We ran r2SCAN+rVV10 on AgPbI<sub>3</sub> in No. 162 and found that its V/N is 38.5 Å³/atom. When CdInAlTe<sub>4</sub> in No. 82 is calculated with HSE06, the calculated direct gap E<sub>g</sub>^dir is 2.18 eV, the density is 5.27 g/cm3 and the energy relative to the most stable decomposition products is -1 meV/atom.